When Re_2 cluster on the bare buckled-dimer Si(100) surface in its p(2×2) cell (lowest form found, including any reaction with the surface) is calculated with DFT (PBEsol) (remark: the same calculation in r2SCAN+rVV10 missed its lab check; an atom lies within the surface; the lowest form lies wholly beneath the top layer; it reacts with the surface, and a lower structure may well be missing), the Eb/n relative to isolated adatoms (positive = attractive) is -1.06 eV, the E_form per atom (vs. bulk metal) is 0.88 eV and the Eb = (E_slab + n E_atom − E_cluster/slab)/n is 7.91 eV.